Simulation summary

ωB97M-V//r2SCAN+rVV10 run on GaF3(01-12), fivefold site, reaction Ga(C2H5)* + F* + C2H6(g) → Ga(C2H5)2* + HF(g) at a top Ga atom (originally bonded to 5 F), surface area of 2.01 nm² per cell (remark: not checked against measurements; a state may be metastable) finished: ligand-uptake reaction energy = 2.15 eV
PBEsol run on Ge(100)-p(2×2) (clean, buckled dimers), band of the Ge-O stretch of O bonded to Ge and Mo (one mode per cell) at the reacting site before the step MoO2Cl* → MoO2* + Cl* (earlier: MoO2Cl2 dissociates at its bond to Cl), in-plane cell area of 1.3 nm² finished: harmonic vibrational wavenumber ν̃ = 463 1/cm
RPBE//r2SCAN+rVV10 run on clean ZnS(110) in the B3 (zinc-blende) structure, etch step NF3(g) → F (on 1 Zn) + NF2 (on 1 S) (NF3 breaking its N-F bond), surface area of 1.22 nm² per cell (remark: not checked against measurements) finished: intrinsic activation energy (relative to the adsorbed reactant) = 0.41 eV, ΔETS (relative to the separated reactants) = 0.64 eV, backward reaction barrier = 0.34 eV, overall energy barrier (largest energy rise from any state to any later state) = 0.64 eV
transition-state theory on HSE06-D3(BJ)//r2SCAN+rVV10 run on bare InN(11-20) surface, reaction N2H4(g) → NH2* + NH2* (dissociative adsorption; NH2 goes to the N atom and NH2 to the In atom) at two bonded surface atoms (bare In and bare N), A = 1.40 nm² per surface cell (remark: r2SCAN+rVV10 missed its lab check on barriers; a higher saddle may lie on the way) finished: log₁₀ of the rate of crossing the barrier from the gas, per free site, in s⁻¹, at p = 1 Torr and T = 550 °C = -9.0, log₁₀ of the rate of crossing the barrier from the gas, per free site, in s⁻¹, at p = 1 Torr and T = 700 °C = -7.3, log10 of the surface reaction rate constant in s⁻¹, starting from the adsorbed state, at 400 °C = -13.8, log10 of the surface reaction rate constant in s⁻¹, starting from the adsorbed state, at 550 °C = -8.6, log10 of the surface reaction rate constant in s⁻¹, starting from the adsorbed state, at 700 °C = -5.1
r2SCAN run on amorphous Ga-Zn oxide (Ga:Zn = 2:1), O atom (bonded to 2 Ga and 1 Zn; 2.71 Å from the defect) at interstitial H (charge -1; as H on metal; nearest metals Ga at 1.5 Å, Ga at 2.6 Å, Ga at 2.8 Å, Ga at 3.1 Å and Zn at 3.1 Å) (remark: not checked against measurements; a learned potential made the glass; usually not the lowest form at this charge; includes a lasting rearrangement of the glass; without the cell's charged background, about 0.2 eV higher per unit of positive charge; with the core hole its sign may differ) finished: O 1s binding energy shift without final-state effects, relative to the O average in the defect-free film = -0.04 eV, initial-state ΔBE(O 1s) vs. the same atom without the defect = -0.06 eV
BEEF-vdW on rev-vdW-DF2 geometries run on bare β-Ga2O3(010), ordered monolayer of the phosphonic acid C10H6F17O3P (R-PO(OH)2 → RPO3H* + H*, R = 1H,1H,2H,2H-perfluorodecyl, H* on a surface anion) (remark: not checked against measurements; the uncoated surface has a lower, rebuilt form; a small difference, which magnifies errors; at one density or more, protons moved, so the layer isn't quite the equation's product; at one density or more, includes a rearrangement of the surface) finished: ΔE_rxn per additional molecule for a coverage change from 1.46 to 2.91 nm⁻² (exothermic if negative) = -3.5 eV
r2SCAN with HSE06 band edges run on ferroelectric LiTaO3 in R3c, Nb on Ta's site (remark: less sure for a partly filled d or f shell; the carriers may be the host's own; a charge may not be stable; the host's gap is unsure) finished: ε(0/+3) − Ev = 0.85 eV, Ec − ε(0/+3) = 4.59 eV
r2SCAN+rVV10 run on SiO2(0001) face of α-quartz with a geminal silanol density of 9.7 per nm², reaction O-H* + Si2Cl6 → O-Si(SiCl3)Cl2* + HCl (first ligand exchange; SiCl3 = trichlorosilyl), A = 1.44 nm² per surface cell (remark: the saddle covers only part of the step) finished: Bader charge of reacting Si (TS) = 2.33 e, Bader charge of reacting Cl (TS) = -0.75 e
LAK on r2SCAN geometries run on amorphous Ga-Zn oxide (Ga:Zn = 5:1), O atom (bonded to 3 Ga; 3.88 Å from the defect) at an O vacancy (charge +2; the missing O was bonded to 3 Ga; nearest metals Ga at 2.3 Å, Ga at 2.3 Å, Ga at 2.9 Å, Ga at 3.0 Å and Zn at 3.3 Å) (remark: such values missed their lab check; a learned potential made the glass; includes a lasting rearrangement of the glass) finished: oxygen-17 quadrupolar coupling C_Q = 4.19 MHz
harmonic transition-state theory on RPBE//rev-vdW-DF2 run on reaction MoCp(CO)2(NO)* → MoCp(CO)(NO)* + CO* on Mo(110) precovered with 4.6 NH per nm², in-plane cell area 1.75 nm² (remark: may be too fast, as any rise to the separated fragments isn't counted) finished: log10 of the probability of reaction per impinging gas molecule at 300 °C, provided the layer does not block it = 0.0
r2SCAN run on GaP, O–O complex (O_P–O_P), charge -2, C1 symmetry, atom: the defect's O with the shorter distance to its nearest Ga, with 3 Ga as neighbours (remark: the cell may be too small) finished: highest local vibrational mode (LVM) frequency with only this atom allowed to move = 577 1/cm, Einstein-oscillator wavenumber ν̃_E for one atom vibrating along its second-stiffest axis in an otherwise rigid lattice = 401 1/cm, Einstein wavenumber along the softest principal axis (all other atoms fixed) = 229 1/cm
HSE06 run on near-interface oxygen vacancy in a-HfO2/a-Al2O3, d_int = 1.9 Å (in a-Al2O3, from interface #1) (remark: one site in one model; a metastable level; this method missed its lab check) finished: thermodynamic transition level ε(+1/0) relative to the valence band maximum of amorphous HfO2 = 3.45 eV